DFT results

* Pt2B (Fddd), (010) surface, 6.4 Å film: r2SCAN surface energy σ 1.58 J/m2
* Cs2ScCoBr6 (P-3m1): r2SCAN calculated maximum gap around the Fermi energy 1.028 eV, calculated gap between the highest occupied and lowest unoccupied levels 1.028 eV
* VZn7 (Fm-3m), neutral Zn vacancy (next to 12 Zn), 32-atom cell: r2SCAN N(E) within ~0.4 eV of EF 0.390 states/eV per atom, spin polarisation near the Fermi level -14.01 %
* TaNbNi2Si2 (Pmn2_1): SevenNet-l3i5 (machine-learned potential) bulk modulus K 208 GPa
* RbZnP (P-6m2): HSE06 calculated maximum gap around the Fermi energy 1.383 eV, calculated gap between the highest occupied and lowest unoccupied levels 1.383 eV
* BaSr3Ni2H8 (Amm2): PET-OMat-S (machine-learned potential) transverse acoustic velocity vT in polycrystalline form 2.196 km s⁻¹, Debye temperature derived from elastic moduli 292.1 K
* ZrTiPdIn (P4mm), (110) surface, 10.6 Å film: r2SCAN mean nearest-neighbour (NN) spacing 2.759 Å, film thickness measured between the outermost atomic centers 9.031 Å, shortest interatomic distance 2.576 Å
* Cs2CaCd2Te4 (P-1), Ba at the Cs position, 1-in-8 replacement: HSE06 calculated maximum gap around the Fermi energy 2.067 eV, calculated gap between the highest occupied and lowest unoccupied levels 0.000 eV